Computed values

We ran r²SCAN on Ta solute occupying a host-atom site in the Σ5 (310)/[001] symmetric tilt GB of fcc Cu (one Ta atom per 0.20 nm² of boundary, pulled along its normal at 0 K with the lateral lattice held, 40-site bicrystal 3.6 Å across at its narrowest with boundaries 12 Å apart, strain counted from the clean bicrystal's length, tension positive) and found that its σn at ε = 18% is 20.9 GPa, its σn at ε = 21% is 22.0 GPa and its σn at ε = 22.5% is 22.3 GPa.

We ran RPBE on the (11-22)[1-100] symmetric tilt grain boundary in hcp Ru (pulled along its normal at 0 K with the lateral lattice held, 44-site bicrystal 4.7 Å across at its narrowest with boundaries 13 Å apart, 450 eV cutoff, strain counted from the clean bicrystal's length, tension positive) (remark: not fully relaxed; a rearranged structure's, as it has already given way in part) and found that its σn at ε = 19.5% is 22.2 GPa, its σn at ε = 21% is 21.6 GPa and its σn at ε = 24% is 21.2 GPa.

When the Σ3 (111)[1-10] symmetric tilt grain boundary in fcc Au (pulled along its normal at 0 K with the lateral lattice held, 12-site bicrystal 2.9 Å across at its narrowest with boundaries 14 Å apart, 450 eV cutoff, strain counted from the clean bicrystal's length, tension positive) is calculated with RPBE, the σn at ε = 13.5% is 7.4 GPa.

We ran GGA-PBEsol on the Σ3 (110) twist grain boundary in bcc Mo (pulled along its normal at 0 K with the lateral lattice held, 39-site bicrystal 2.7 Å across at its narrowest with boundaries 15 Å apart, 450 eV cutoff, strain counted from the clean bicrystal's length, tension positive) and found that its σn at ε = 18% is 41.5 GPa and its σn at ε = 18.75% is 42.1 GPa.

When the Σ3 (112)[1-10] symmetric tilt GB of CsCl-prototype IrAl (pulled along its normal at 0 K with the lateral lattice held, 40-site bicrystal 4.2 Å across at its narrowest with boundaries 12 Å apart, 450 eV cutoff, strain counted from the clean bicrystal's length, tension positive) is calculated with RPBE, the σn at ε = 0% is 0.0 GPa, the σn at ε = 3% is 9.4 GPa, the σn at ε = 6% is 16.3 GPa, the σn at ε = 9% is 21.3 GPa, the σn at ε = 12% is 24.8 GPa and the σn at ε = 13.5% is 26.1 GPa.